Computed values

1. gas-phase dissociative ionization e⁻ + Si(CH2tBu)F3 → Si(CH2tBu)F2 + F⁺ + 2 e⁻: ωB97M-V//ωB97X-D3(BJ) (remark: not checked against measurements) thermochemical threshold energy at 0 K 24.48 eV
2. dissociative attachment process e + RuOF4 → F⁻ + RuOF3 in the gas phase: ωB97M-V//ωB97X-D3(BJ) (remark: not checked against measurements) thermochemical threshold energy at 0 K -0.57 eV
3. gas-phase electron-impact dissociative ionization ReO(NH2) + e⁻ → O⁺ + Re(NH2) + 2e⁻: CCSD(T)//ωB97X-D3(BJ) (remark: not checked against measurements; some of this molecule's thresholds have a large triples correction) thermochemical threshold energy at 0 K 20.26 eV
4. the gas-phase dissociative ionization e⁻ + Si(OH)(OEt)3 → Si(OEt)3 + OH⁺ + 2 e⁻: PBE0-D3(BJ)//ωB97X-D3(BJ) (remark: not checked against measurements) thermochemical threshold energy at 0 K 18.59 eV
5. the gas-phase dissociative electron attachment e⁻ + MoO2(Me-amd)2 → MoO2(Me-amd) + Me-amd⁻, Me-amd: N,N'-dimethylacetamidinato: r2SCAN-D4//ωB97X-D3(BJ) (remark: not checked against measurements) thermochemical threshold energy at 0 K 1.27 eV
6. gas-phase ion-pair formation e⁻ + Ru(EtCp)Me(CO) → RuMe(CO)⁺ + EtCp⁻ + e⁻: r2SCAN-D4//ωB97X-D3(BJ) (remark: not checked against measurements) thermochemical threshold energy at 0 K 9.63 eV
7. gas-phase dissociative ionization e⁻ + SiI(NMe2)2 → SiI(NMe2)⁺ + NMe2 + 2 e⁻: r2SCAN-D4//ωB97X-D3(BJ) (remark: not checked against measurements) thermochemical threshold energy at 0 K 10.02 eV
8. gas-phase dissociative ionization e⁻ + BMe2(iPr) → BMe2 + iPr⁺ + 2 e⁻: B2GP-PLYP-D3(BJ)//ωB97X-D3(BJ) (remark: not checked against measurements) thermochemical threshold energy at 0 K 11.32 eV
9. gas-phase dissociative ionization e⁻ + Rh(NH2)(chd) → Rh(NH2) + chd⁺ + 2 e⁻, chd: 1,3-cyclohexadiene: B2GP-PLYP-D3(BJ)//ωB97X-D3(BJ) (remark: not checked against measurements) thermochemical threshold energy at 0 K 11.45 eV
10. dissociative attachment process e + MnO2Cl → Cl⁻ + MnO2 in the gas phase: B2GP-PLYP-D3(BJ)//ωB97X-D3(BJ) (remark: not checked against measurements; a ground state's spin is unsure; spin-contaminated) thermochemical threshold energy at 0 K 0.14 eV
11. gas-phase dissociative ionization e⁻ + In(tBu)3 → In(tBu)2 + tBu⁺ + 2 e⁻: ωB97M-V//ωB97X-D3(BJ) (remark: not checked against measurements) thermochemical threshold energy at 0 K 8.73 eV
12. the gas-phase dissociative ionization e⁻ + MgClI → MgCl + I⁺ + 2 e⁻: B2GP-PLYP-D3(BJ)//ωB97X-D3(BJ) (remark: not checked against measurements) thermochemical threshold energy at 0 K 13.62 eV
13. gas-phase electron-impact dissociative ionization e + NiOBr → NiO⁺ + Br + 2e: r2SCAN-D4//ωB97X-D3(BJ) (remark: not checked against measurements) thermochemical threshold energy at 0 K 12.50 eV
14. gas-phase dissociative electron attachment e⁻ + MoCp2Me → MoCpMe + Cp⁻: ωB97M-V//ωB97X-D3(BJ) (remark: not checked against measurements) thermochemical threshold energy at 0 K 2.41 eV
15. gas-phase electron-impact dissociative ionization e + SnCl(OH)3 → Sn(OH)3⁺ + Cl + 2e: ωB97M-V//ωB97X-D3(BJ) (remark: not checked against measurements) thermochemical threshold energy at 0 K 11.80 eV
16. gas-phase dissociative ionization e⁻ + GaMe2(OAc) → GaMe(OAc)⁺ + CH3 + 2 e⁻: ωB97M-V//ωB97X-D3(BJ) (remark: not checked against measurements) thermochemical threshold energy at 0 K 9.66 eV
17. reaction SiH3(OAc)(g) + e⁻ → SiH3⁺(g) + OAc⁻(g) + e⁻: ωB97M-V//ωB97X-D3(BJ) (remark: not checked against measurements) thermochemical threshold energy at 0 K 9.70 eV
18. gas-phase ion-pair formation e⁻ + GeH2Me2 → GeHMe2⁺ + H⁻ + e⁻: PBE0-D3(BJ)//ωB97X-D3(BJ) (remark: not checked against measurements) thermochemical threshold energy at 0 K 9.63 eV
19. the gas-phase dissociative ionization e⁻ + Te(SiH3)Cl → TeCl⁺ + SiH3 + 2 e⁻: B2GP-PLYP-D3(BJ)//ωB97X-D3(BJ) (remark: not checked against measurements) thermochemical threshold energy at 0 K 11.33 eV
20. gas-phase ion-pair formation e⁻ + Ru(allyl)(CO)2 → Ru(CO)2⁺ + allyl⁻ + e⁻: PBE0-D3(BJ)//ωB97X-D3(BJ) (remark: not checked against measurements) thermochemical threshold energy at 0 K 10.18 eV
21. gas-phase electron-impact dissociative ionization e + WCl3Br → WCl3⁺ + Br + 2e: r2SCAN-D4//ωB97X-D3(BJ) (remark: not checked against measurements; a ground state's spin is unsure) thermochemical threshold energy at 0 K 11.50 eV
22. gas-phase DEA pathway from SnF(OH) to the fragment anion OH⁻ and its neutral counterpart SnF: B2GP-PLYP-D3(BJ)//ωB97X-D3(BJ) (remark: not checked against measurements) thermochemical threshold energy at 0 K 2.39 eV
23. the gas-phase ion-pair formation e⁻ + Et2S → CH3CH2S⁻ + C2H5⁺ + e⁻, parent molecule: diethyl sulfide: PBE0-D3(BJ)//ωB97X-D3(BJ) (remark: not checked against measurements) thermochemical threshold energy at 0 K 9.34 eV
24. dissociative attachment process e + IrHF → F⁻ + IrH in the gas phase: CCSD(T)//ωB97X-D3(BJ) (remark: not checked against measurements; a ground state's spin is unsure) thermochemical threshold energy at 0 K 0.56 eV